1. α-BiB3O6: DFT (PBEsol) theoretical direct band gap 4.34 eV
2. layered LiCoO2 in R-3m: B3LYP theoretical direct band gap 4.41 eV